Calculated properties

orthorhombic Rh2La3Ge3 [Cmcm] by r2SCAN → main component Vzz of the EFG tensor at Rh 7.92 ×10²¹ V/m², electric field gradient asymmetry η at the rhodium nucleus 0.26
monoclinic SnZnGe2O6 [C2/c] by r2SCAN → main component Vzz of the EFG tensor at Ge -6.40 ×10²¹ V/m², electric field gradient asymmetry η at the germanium nucleus 0.76, Ge NQCC (absolute value) 30.3 MHz, Ge NQR frequency ν_NQR (highest line) 4.81 MHz
tetragonal Ga4RuCo2 [I4/mmm] by r2SCAN → main component Vzz of the EFG tensor at Co 1.95 ×10²¹ V/m², electric field gradient asymmetry η at the cobalt nucleus 0.74, Co NQCC (absolute value) 19.8 MHz, Co NQR frequency ν_NQR (highest line) 4.00 MHz, main component Vzz of the EFG tensor at Ru -0.93 ×10²¹ V/m², electric field gradient asymmetry η at the ruthenium nucleus 0.00
tetragonal Ta2B (ditantalum boride) [I4/mcm] by r2SCAN → main component Vzz of the EFG tensor at Ta 3.15 ×10²¹ V/m², electric field gradient asymmetry η at the tantalum nucleus 0.88, Ta NQCC (absolute value) 241 MHz, Ta NQR frequency ν_NQR (highest line) 47.4 MHz, main component Vzz of the EFG tensor at B 1.35 ×10²¹ V/m², electric field gradient asymmetry η at the boron nucleus 0.00
tetragonal GaZn4Cu4 [I4/mmm] by r2SCAN → main component Vzz of the EFG tensor at Cu -0.72 ×10²¹ V/m², electric field gradient asymmetry η at the copper nucleus 0.90, Cu NQCC (absolute value) 3.82 MHz, Cu NQR frequency ν_NQR (highest line) 2.16 MHz, main component Vzz of the EFG tensor at Zn -1.06 ×10²¹ V/m², electric field gradient asymmetry η at the zinc nucleus 0.84
monoclinic CrFeKS3 [P21/m] by r2SCAN → main component Vzz of the EFG tensor at Cr 0.91 ×10²¹ V/m², electric field gradient asymmetry η at the chromium nucleus 0.84, Cr NQCC (absolute value) 3.29 MHz, Cr NQR frequency ν_NQR (highest line) 1.83 MHz
tetragonal AlZr4As [P4/mcc] by r2SCAN → main component Vzz of the EFG tensor at Zr 4.36 ×10²¹ V/m², electric field gradient asymmetry η at the zirconium nucleus 0.22, Zr NQCC (absolute value) 18.5 MHz, Zr NQR frequency ν_NQR (highest line) 5.51 MHz, main component Vzz of the EFG tensor at Al 1.27 ×10²¹ V/m², electric field gradient asymmetry η at the aluminum nucleus 0.00
hexagonal Sn6Fe6Hf [P6/mmm] by r2SCAN → main component Vzz of the EFG tensor at Hf -6.59 ×10²¹ V/m², electric field gradient asymmetry η at the hafnium nucleus 0.00, Hf NQCC (absolute value) 537 MHz, Hf NQR frequency ν_NQR (highest line) 115 MHz, main component Vzz of the EFG tensor at Fe 3.49 ×10²¹ V/m², electric field gradient asymmetry η at the iron nucleus 0.83